Calculations on tantalum at a Σ7 (321)[-111] symmetrical tilt grain boundary in face-centered cubic rhodium (number of solute atoms per unit GB area = 1.23 nm⁻²) with r²SCAN (remark: this method missed its lab check) yield a segregation energy at the most favorable segregation site, referenced to the lowest-energy bulk Rh site (negative means segregation is favorable) of -0.06 eV.

With r²SCAN, we obtain for N diffusion along the coincidence interface of Rh(111) with TiN(001) (matched at 16:11 surface cells, rotated by 4.3°, TiN strained by 2.4% and -0.8%) (remark: this method missed its lab check; an idealized interface) an E_seg relative to the most stable bulk Rh site (negative = bound) of -1.17 eV.